DFT results

Within DFT (r2SCAN), orthorhombic ordered Zr0.75Ti0.25O2 [Amm2] (at 4 GPa) (remark: doubtful) is found to have a CBM effective mass of 2.51 m₀.
rhombohedral ZrSnGeSi3N8 [R3m] (+1.2% uniaxial strain along [0001]) was studied in PBE0@PBE, where its calculated E_gap equals 2.77 eV.